DFT results

intermetallic La2Ni2Al (space group Immm) by PBEsol+SOC -> calculated energy gap 0.00 eV
Ti4CN3 (space group P2/m) by MACE-MPA-0 (machine-learned potential) -> lowest zone-center optical phonon frequency (negative if imaginary) 214.4 1/cm
B2 RuAl (space group Pm-3m) by LDA (remark: without LO-TO splitting) -> highest phonon wavenumber at q = 0 (without LO–TO splitting) 327 1/cm
intermetallic CdSc2Ag (space group P4/mmm) by PBEsol -> cell volume per atom 20.3 A^3/atom
thallium indium ruthenium hydride TlInRuH6 (space group P312) by mTASK -> m_h* (harmonic average over directions) 1.135 mₑ
LaNi3ZnAl (space group P2/m) by OFR2 -> cell volume per atom 15.2 A^3/atom
WRu2Ag (space group Cmcm) by r2SCAN -> ΔE_f 0.37 eV atom⁻¹
vanadium molybdenum arsenide VMoAs2 (space group P-3m1) by PBEsol -> elastic stiffness c13 149.8 GPa, elastic stiffness c33 360.4 GPa, elastic stiffness c44 202.4 GPa, ħω_p (directional average) 3.711 eV, ab-plane unscreened plasma frequency 3.524 eV, Drude ħω_p (c-axis component) 4.059 eV
Hf2NbInC (space group P4/mmm) by PBEsol -> ΔE_f -0.43 eV atom⁻¹
V2PdN (space group R3m) by OFR2 -> DOS within ~0.2 eV of E_F 0.675 states/eV per atom, Fermi velocity averaged over the Fermi surface 2.984 10⁵ m/s
In3ScO6 (space group R-3), on the lattice of Y3ScO6 by DSH -> calculated energy gap 3.72 eV
Ga2PN (space group P4/mmm), +1.2% biaxial strain in the (001) plane by r2SCAN -> lowest zone-center optical phonon frequency (negative if imaginary) -267.6 1/cm